- trimethylsilylated α-cristobalite SiO2(101) (2.4 OSiMe3/nm², 2.4 OH/nm²), intact adsorbed acetylacetone (enol), adsorbed at a surface density of 0.61 × 10¹⁴ per cm²: r²SCAN on r²SCAN+rVV10 geometries (remark: one of several forms of this termination; at best metastable, as a reacted form is lower) shift of the vacuum level by the adsorbate (relative to the adsorbate-free surface) -0.55 eV